DFT results

amorphous SiO2 with 4.1 OH per nm², reaction O-H* + MoO2Cl2 → O-MoO2Cl* + HCl at a full inhibitor layer of pyridine (bound by pyridine → pyridine*; 2.1 per nm²), less one molecule per cell,, 1.45 nm² cell, gas at 10 Pa; transition-state theory on optB88-vdW//r2SCAN+rVV10 (remark: not checked against measurements; one patch of a glass that a learned potential made; the slab has a lower form; with estimated vibrations); Arrhenius activation energy at 400 °C, relative to the adsorbed state: 0.96 eV; log k (base 10, k in s⁻¹) for the surface reaction from the adsorbed state at 400 °C: 6.1; log10 k<sub>r</sub> (reverse reaction, k<sub>r</sub> in s⁻¹) at 400 °C: 11.5; decadic logarithm of the reaction probability per incident molecule at 400 °C: -3.3
pristine W(110), reaction HfCp(NMe2)3 → Hf(C5H5)(NMe2)2* + NMe2* (HfCp(NMe2)3 = (cyclopentadienyl)tris(dimethylamido)hafnium) at a full inhibitor layer of hexanethiol (bound by HexSH → C6H13S* + ½ H2; 6.1 per nm²), 1.48 nm² slab cell, gas phase at 10 Pa; transition-state theory on r2SCAN+rVV10 (remark: not checked against measurements; a structure isn't fully relaxed; a surface atom is drawn up, over an unknown barrier; from a constrained structure, not a true saddle; with estimated vibrations); Arrhenius activation energy at 250 °C, relative to the adsorbed state: 10.85 eV; log10 of the frequency factor for reaction of the adsorbed molecule in s⁻¹ at 250 °C: 8.2; log k (base 10, k in s⁻¹) for the surface reaction from the adsorbed state at 250 °C: -96.3; decadic logarithm of the reaction probability per incident molecule at 250 °C: -112.3
amorphous Si<sub>3</sub>N<sub>4</sub> surface with 4.3 NH<sub>2</sub> nm⁻² and 4.3 NH nm⁻², reaction Ru(tmm)(CO)3 → Ru(tmm)(CO)2* + CO (Ru(tmm)(CO)3 = tricarbonyl(trimethylenemethane)ruthenium) at a full inhibitor layer of benzotriazole (bound by benzotriazole + NH2* → C6H4N3* + NH3; 3.4 per nm²), 1.16 nm² slab cell, gas phase at 10 Pa; transition-state theory on ωB97M-V//r2SCAN+rVV10 (remark: not checked against measurements; from a constrained structure, not a true saddle; its edge-sharing tetrahedra may be unusually reactive; one patch of a glass that a learned potential made; the slab has a lower form; with estimated vibrations); Arrhenius activation energy at 250 °C, relative to the adsorbed state: 3.30 eV; log k (base 10, k in s⁻¹) for the surface reaction from the adsorbed state at 250 °C: -18.3; decadic logarithm of the reaction probability per incident molecule at 250 °C: -30.3
pristine Mo(110), reaction MoCl5 → MoCl4* + Cl* at a full inhibitor layer of diethyl sulfide (bound by Et2S → C2H5S* + C2H5*; 2.6 per nm²), less one molecule per cell,, 1.54 nm² slab cell, gas phase at 10 Pa; transition-state theory on optB88-vdW//r2SCAN+rVV10 (remark: not checked against measurements; an unconfirmed saddle; the inhibitors move aside, over an unknown barrier; the reference layer relaxed to a lower form; with estimated vibrations); Arrhenius activation energy at 400 °C, relative to the adsorbed state: 0.41 eV; log k (base 10, k in s⁻¹) for the surface reaction from the adsorbed state at 400 °C: 10.1; log10 of the forward turnover frequency in s⁻¹ at 400 °C, neglecting the reverse reaction: 4.1
pristine Cu(111), reaction [C4H9S]* + AlCl3 → Cl* + [C4H9S]AlCl2* at a full inhibitor layer of butanethiol (bound by BuSH → C4H9S* + ½ H2; 6.1 per nm²), less one molecule per cell,, 1.48 nm² slab cell, gas phase at 10 Pa; transition-state theory on r2SCAN+rVV10 (remark: not checked against measurements; from a constrained structure, not a true saddle; the top may be a constrained point on the way into the layer; with estimated vibrations); Arrhenius activation energy at 250 °C, relative to the adsorbed state: 0.31 eV; log10 of the frequency factor for reaction of the adsorbed molecule in s⁻¹ at 250 °C: 12.1; log k (base 10, k in s⁻¹) for the surface reaction from the adsorbed state at 250 °C: 9.1; log10 k<sub>r</sub> (reverse reaction, k<sub>r</sub> in s⁻¹) at 250 °C: 4.9; log10 of the forward turnover frequency in s⁻¹ at 250 °C, neglecting the reverse reaction: 1.8
bare Ru(0001), reaction RuCpEt(CO)2 → C9H9O2Ru* + H* (by C-H scission; RuCpEt(CO)2 = dicarbonyl(cyclopentadienyl)(ethyl)ruthenium) at a full inhibitor layer of aniline (bound by aniline → C6H6N* + ½ H2; 1.9 per nm²), 1.57 nm² cell, gas at 10 Pa; transition-state theory on optB88-vdW//r2SCAN+rVV10 (remark: not checked against measurements; a higher saddle may lie on the way; an unconfirmed saddle; with estimated vibrations); Arrhenius activation energy at 250 °C, relative to the adsorbed state: 0.51 eV; log k (base 10, k in s⁻¹) for the surface reaction from the adsorbed state at 250 °C: 8.1; log10 k<sub>r</sub> (reverse reaction, k<sub>r</sub> in s⁻¹) at 250 °C: 7.1; decadic logarithm of the reaction probability per incident molecule at 250 °C: 0.0
OH-covered wurtzite CoO(0001) (5.7 bridging OH/nm²) as a model for the native oxide on Co, reaction MoF6 → MoF5* + F*, 1.40 nm² slab cell, gas phase at 10 Pa; transition-state theory on optB88-vdW//r2SCAN+rVV10 (remark: r2SCAN+rVV10 missed its lab check on sticking probabilities; a higher saddle may lie on the way; a lower path may exist; includes a rearrangement of the surface; other bonds change too; the saddle may be that of another motion; this method nearly closes the oxide's gap); Arrhenius activation energy at 250 °C, relative to the adsorbed state: 0.31 eV; log k (base 10, k in s⁻¹) for the surface reaction from the adsorbed state at 250 °C: 10.1
a-Al<sub>2</sub>O<sub>3</sub> (7.2 OH/nm²), reaction [C4H10O3P]* + Mo(CO)6 → [C4H10O3P]Mo(CO)5* + CO at a full inhibitor layer of butylphosphonic acid (bound by BuPO3H2 + OH* → PC4H10O3* + H2O; 5.4 per nm²), 1.11 nm² slab cell, gas phase at 10 Pa; transition-state theory on ωB97M-V//r2SCAN+rVV10 (remark: not checked against measurements; a higher saddle may lie on the way; from a constrained structure, not a true saddle; one patch of a glass that a learned potential made; the constraint may raise the top; the reference layer relaxed to a lower form; the slab has a lower form; with estimated vibrations); Arrhenius activation energy at 250 °C, relative to the adsorbed state: 2.24 eV; log k (base 10, k in s⁻¹) for the surface reaction from the adsorbed state at 250 °C: -9.3; decadic logarithm of the reaction probability per incident molecule at 250 °C: -21.8